Calculated properties

| crystal | symmetry | method | minimum Hf–C interatomic distance [angstrom] | Au–Au nearest-neighbor distance [angstrom] |
|---|---|---|---|---|
| Hf2AuC | Cmcm | DFT (r2SCAN) | 2.26 | 2.78 |